compound	space group	system	theory	remark	result
4H-CSi	P6$_3$mc	osmium incorporated on the silicon sublattice, on the quasi-cubic site of Si, net spin 1 μB at charge +1 and 0 μB at charge 0, in a metastable form at charge 0	DD-r2SCAN	such values missed their lab check	emission bandwidth at 0 K for electron capture by a center of charge +1 0.34 eV; emission FWHM at 0 K for hole capture in charge state 0 0.35 eV
beta-Si3N4	P63/m	interstitial Ag, net spin 1 μB at charge -2 and 0 μB at charge -3	HSE06	one charge is never the lowest (negative U); such values missed their lab check	emission FWHM at 0 K for hole capture in charge state -3 0.57 eV
GaN	-	gold incorporated on the gallium sublattice, net spin 2 μB at charge 0 and 1 μB at charge -1	HISS	such values missed their lab check	emission bandwidth at 0 K for electron capture by a center of charge 0 0.33 eV; emission FWHM at 0 K for hole capture in charge state -1 0.31 eV
GaInO$_4$Zn	P2/m	technetium incorporated on the gallium sublattice, with its cations ordered, net spin 3 μB at charge +1 and 4 μB at charge 0	HISS	such values missed their lab check	emission FWHM at 0 K for hole capture in charge state 0 0.54 eV
diamond cubic Si	Fd-3m	interstitial Ca, net spin 0 μB at charge +2 and 1 μB at charge +1	HSE06	such values missed their lab check	emission bandwidth at 0 K for electron capture by a center of charge +2 0.05 eV; emission FWHM at 0 K for hole capture in charge state +1 0.07 eV
monoclinic HfO2	P21/c	C on O's site next to interstitial H, on the O site with 4 Hf neighbours at a mean 2.20 Å, net spin 1 μB at charge 0 and 0 μB at charge -1, in a metastable form at charge 0	DD-r2SCAN	one charge is never the lowest (negative U); such values missed their lab check	emission bandwidth at 0 K for electron capture by a center of charge 0 0.53 eV
α-quartz SiO2	P3221	interstitial C, net spin 1 μB at charge -1 and 0 μB at charge -2	HSE06	such values missed their lab check	emission FWHM at 0 K for hole capture in charge state -2 0.71 eV
zinc-blende Si$_{0.5}$Ge$_{0.5}$	-	rhodium incorporated on the silicon sublattice, an ordered alloy, net spin 1 μB at charge 0 and 0 μB at charge -1	HSE06	the same atoms are lower as another defect; such values missed their lab check	emission bandwidth at 0 K for electron capture by a center of charge 0 0.10 eV; emission FWHM at 0 K for hole capture in charge state -1 0.12 eV
α-Al2O3	R-3c	Os on Al's site, net spin 3 μB at charge +2 and 2 μB at charge +1	HSE06	such values missed their lab check	emission bandwidth at 0 K for electron capture by a center of charge +2 0.71 eV; emission FWHM at 0 K for hole capture in charge state +1 0.71 eV
m-O$_2$Zr	-	sulfur incorporated on the oxygen sublattice, on the O site with 3 Zr neighbours at a mean 2.09 Å, net spin 0 μB at charge 0 and 1 μB at charge -1	DD-r2SCAN	the host also self-traps holes; such values missed their lab check	emission FWHM at 0 K for hole capture in charge state -1 0.53 eV
ordered Hf$_{0.5}$Zr$_{0.5}$O$_2$	Pc	manganese incorporated on the hafnium sublattice, net spin 4 μB at charge -1 and 5 μB at charge -2	HSE06	such values missed their lab check	emission bandwidth at 0 K for electron capture by a center of charge -1 0.63 eV
monoclinic Ga$_2$O$_3$	-	tungsten incorporated on the gallium sublattice, on the Ga site with 6 O neighbours at a mean 2.00 Å, net spin 0 μB at charge +3 and 1 μB at charge +2	HISS	such values missed their lab check	emission bandwidth at 0 K for electron capture by a center of charge +3 0.57 eV
Ge	-	oxygen on a lattice site, net spin 0 μB at charge 0 and 1 μB at charge -1	HSE06	it has rearranged away from the named sites; such values missed their lab check	emission bandwidth at 0 K for electron capture by a center of charge 0 0.08 eV; emission FWHM at 0 K for hole capture in charge state -1 0.08 eV